Calculated properties

SevenNet-0 (machine-learned potential) gives substitutional Cl on the O site in La5B2N4O2 (P-1, triclinic) (1 in every 4 substituted) a substitution energy of 2.54 eV.

DFT-PBEsol gives substitutional Zr on the Sr site (9-fold site) in Zn2MgSr5 (Fmmm, orthorhombic) (1 in every 20 substituted) a substitution energy of 1.48 eV.

DFT-HSE06 predicts that substitutional Al on the Zn site in ZnIr3V2 (P4/mmm, tetragonal) (1 in every 4 substituted) has a substitution energy of -1.31 eV.

MS0 gives substitutional Ir on the W site in WBaO4 (C2/c, monoclinic) (1 in every 4 substituted) (remark: doubtful: it includes the strain energy of another functional's geometry) a substitution energy of 8.23 eV.

OFR2 gives substitutional P on the N site (next to 3 Hf and 3 Sc) in HfSc2N3 (P-3m1, trigonal) (1 in every 12 substituted) (remark: doubtful: it includes the strain energy of another functional's geometry) a substitution energy of 3.75 eV.

DFT-HSE06 gives substitutional Ta on the W site in WMnBa2O6 (I4/mmm, tetragonal) (1 in every 4 substituted) (remark: not the ground state; doubtful: it includes the strain energy of another functional's geometry) a substitution energy of -1.45 eV.

DFT-HSE06 gives substitutional Au in Ru (1 in every 36 substituted) a substitution energy of 1.43 eV.

r2SCAN+SOC predicts that substitutional Sn on the Al site in AlY3C3 (Pmma, orthorhombic) (1 in every 4 substituted) (remark: doubtful: it includes the strain energy of another functional's geometry) has a substitution energy of -0.18 eV.

PET-MAD-S 1.6 (machine-learned potential) predicts that Li substituting for Zn in Pt9CuZn2 (P4/mmm) (1 in 8) has a substitution energy of -0.26 eV.

MACE-MPA-0 (machine-learned potential) predicts that Sb substituting for Bi in Ba3BiO (R-3m) (1 in 7) has a substitution energy of -0.13 eV.

DFT-HSE06 gives As substituting for Bi in Mg3Rh3Bi (R-3m) (1 in 4) a substitution energy of -0.71 eV.

AM05 predicts that substitutional Cu on the Zn site in Zn2AgMg5 (Fmmm, orthorhombic) (1 in every 8 substituted) (remark: doubtful: it includes the strain energy of another functional's geometry) has a substitution energy of -0.02 eV.

DFT-HSE06 gives substitutional S on the Se site in Y4AsP2Se (P2/m, monoclinic) (1 in every 4 substituted) a substitution energy of -0.29 eV.

MACE-MPA-0 (machine-learned potential) predicts that substitutional Ca on the Sc site (next to 5 Cl and 1 Co) in CoSc7Cl12 (R-3, rhombohedral) (1 in every 14 substituted) has a substitution energy of -0.40 eV.

DFT-HSE06 gives substitutional Mo on the Ru site (next to 4 Al and 4 Ti) in Al2IrRu3Ti2 (P4/mmm, tetragonal) (1 in every 12 substituted) a substitution energy of 3.03 eV.

WC predicts that N substituting for O (next to 1 Ru) in Ba3Ru2BiO9 (P-3m1) (1 in 18) (remark: doubtful: it includes the strain energy of another functional's geometry) has a substitution energy of 3.34 eV.